At the PBEsol level, Mg<sub>4</sub>PbSiO<sub>8</sub> in F-43m, no. 216 ((111) biaxial strain, ε = +3%) shows an average volume per atom of 11.2 Å^3/atom.
At the PBEsol level, PbSi<sub>5</sub>C<sub>3</sub>Ge<sub>3</sub> in P3m1, no. 156 shows an average volume per atom of 15.5 Å^3/atom.
According to PBE, Na<sub>2</sub>Si<sub>2</sub>O<sub>5</sub> in P4/mmm, no. 123 ((100) biaxial strain, ε = +1%) has a c of 7.645 angstrom, a mass density of 3.403 g/cm³, a nearest-neighbor distance averaged over all atoms of 1.877 angstrom, a shortest O nearest-neighbour distance of 1.705 angstrom, a longest O–X distance (X = first-shell neighbor) of 1.752 angstrom and an out-of-plane strain normal to (100) of -2.734 %. Experiment gives unstrained Na2Si2O5 (natrosilite (β), P21/c) a density of 2.51 g/cm³ (calculated from X-ray cell).
At the HSE06 level, TiSiC<sub>2</sub> in P3m1, no. 156 ((11-20) biaxial strain, ε = -0.8%) shows a calculated energy gap of 1.68 eV.